Simulation summary

Compound  Space group  Functional  Remark  Heat of formation [eV atom⁻¹]
ZrMoNbN3  P3m1  MACE-MPA-0 (machine-learned potential)  -  -0.9
CdZn7S5Se3  #156  GGA-PBEsol  -  -0.7
HfNb3CN3  #221  PET-OMAD-S (machine-learned potential)  -  -1.2
ordered Ba0.5Sr0.25Ca0.25  #47  r²SCAN  -  0.0
ordered MgS0.2Te0.8  #82  r2SCAN+rVV10  -  -1.1
Nb3In  #65  r²SCAN  -  0.0
Zr2SnPtS8  #156  optB88-vdW  doubtful: it includes the strain energy of another functional's geometry  -1.1
IrAl2  Fm-3m  AM05+SOC  -  -0.6